formula & symmetry & system & lab value & functional & remark & result \\
\hline
titanium iridium oxide TiIrO$_{4}$ & - & (100) thin film, film thickness ca. 10 Å, Miller indices {110} in the underlying tetragonal lattice, Se substitution at the outermost O positions & - & RPBE & - & density of states within about 0.2 eV of the Fermi energy 0.622 states/eV per atom \\
AgHF2 & R-3m & Pb substituting for Ag, 1 in 8 & - & GGA-PBE & doubtful: it includes the strain energy of another functional's geometry & substitutional energy -1.20 eV \\
Al-Cu compound Al$_{2}$Cu & - & (101) thin film, thickness ≈ 10 Å, Ir substituted for the outermost Cu & - & GGA-PBE & - & avg. NN distance r$_{NN}$ 2.487 Å; vertical height h between the lowest and highest atoms 8.579 Å; nearest-neighbour separation between a substitutional atom and the host film 2.479 Å \\
HgZn$_{2}$S$_{2}$Se & P3m1 & substitutional aluminum impurity at the mercury site (AlHg) (next to 1 S and 3 Se), x_Al = 25% & - & GGA-PBE & - & a-axis length 3.994 Å; lattice parameter c 20.15 Å; average distance from the dopant site to its 4 nearest neighbors 2.440 Å; change in average atomic volume -0.836 % \\
lithium silicide Li$_{2}$Si & R$\bar{3}$m & substitutional silver impurity at the lithium site (AgLi) (13-fold site), x_Ag = 25% & - & GGA-PBEsol & - & density of states within about 0.4 eV of the Fermi energy 0.199 states/eV per atom \\
Ru-Al compound Ru$_{2}$Al$_{3}$ & - & (001) thin film, thickness ≈ 7 Å, Ge substituted for the outermost Al & - & r²SCAN & - & computed band gap 0.00 eV \\
BiSbSTe$_{2}$ & R3m & ultrathin sheet, N = 2 layers & - & PBE+D3(BJ) & - & energy of cleavage 0.55 J m⁻² \\
SnSb$_{2}$Se$_{2}$Te$_{2}$ & R3m & ultrathin sheet, 1 layer thick & - & PBEsol+D3(BJ) & doubtful & E$_{vac}$ − E$_{CBM}$ 4.64 eV \\
cobalt nickel fluoride CoNiF$_{4}$ & Cmmm & (010) slab, 13.3 Å thin film & - & GGA-PBE & - & largest single-site spin moment (m$_{max}$) 2.719 μB \\
VNb$_{2}$CN$_{2}$ & P$\bar{6}$m2 & substitutional antimony impurity at the vanadium site ($\mathrm{Sb_{V}}$), substitution level 1/4 & - & r²SCAN & - & density of states within about 0.4 eV of the Fermi energy 0.423 states/eV per atom \\
Mg$_{3}$H$_{2}$Cl$_{4}$ & - & (100) thin film, around 7 Å in thickness, indices relative to the ordered structure's axes, outermost Cl exchanged for Br & - & GGA-PBEsol & - & ionization energy 7.22 eV \\
Mn2BiSbSe4I2 & Cm & - & - & GGA-PBEsol & - & harmonic average of the effective mass of holes over crystal directions 0.985 m_e; largest single-site spin moment (m$_{max}$) 4.252 μB; mixing energy relative to MnSbSe$_{2}$I and MnBiSe$_{2}$I in the C2/m structure 0.361 meV atom⁻¹ \\
rock-salt RbF & Fm-3m & Cl substituting for F, 1 in 16 & undoped RbF (Fm-3m): band gap = 10.4 eV & PBE0@PBE & - & computed largest E$_{g}$ near the Fermi energy 7.793 eV; computed energy gap between occupied and unoccupied states 7.793 eV \\
In$_{2}$Ga$_{2}$AsSb$_{3}$ & P1 & neutral vacancy on the gallium sublattice (VGa) (next to 4 Sb), 32-atom simulation cell & - & r2SCAN+D4 & doubtful & total spin moment per cell 0.500 μB; largest single-site spin moment (m$_{max}$) 0.157 μB \\
vacancy-ordered double perovskite cesium chlorostannate & Fm$\bar{3}$m & - & - & GGA-PBEsol & - & static dielectric constant ε$_{0}$ 6.1 \\
cesium hexaiodozirconate (Cs$_{2}$ZrI$_{6}$) & Fm$\bar{3}$m & (111) slab, 20.0 Å thin film & - & TPSS & - & E$_{vac}$ − E$_{CBM}$ 3.71 eV \\
rhombohedral chromic chloride & - & - & - & r2SCAN+rVV10 & doubtful & CBM effective mass 2.66 m_e \\
strontium hafnium titanium oxide Sr$_{2}$HfTiO$_{6}$ & I4/m & - & - & LDA & doubtful & harmonic average of the effective mass of holes over crystal directions 1.791 m_e \\
bismuth tantalum telluride BiTaTe$_{4}$ & Pmn2$_{1}$ & (100) slab, 3.9 Å thin film & - & GGA-PBE & doubtful: it includes the strain energy of another functional's geometry & E$_{surf}$ 0.09 J m⁻² \\
Hf$_{3}$CN$_{2}$(001) surface & Immm & 19.3 Å thin film & - & GGA-PBEsol & - & work function Φ 2.84 eV \\
SnSi2 & I4/mmm & - & - & GGA-PBEsol & - & density of states within about 0.2 eV of the Fermi energy 0.456 states/eV per atom; mean Fermi velocity ⟨v$_{F}$⟩ 12.46 10⁵ m/s \\
β-Y2Si2O7 & C2/m & (110) surface, 5.4 Å film & - & HSE06@PBE & - & computed minimum direct band gap 5.474 eV \\
bismuth oxyselenide (Bi$_{2}$O$_{2}$Se) & I4/mmm & (101) slab, 3.7 Å thin film & - & LDA & - & E$_{vac}$ − E$_{CBM}$ 3.88 eV \\
KCo$_{2}$SbAs(100) surface & I4mm & 5.7 Å thin film & - & GGA-PBEsol & - & density of states within about 0.2 eV of the Fermi energy 1.083 states/eV per atom \\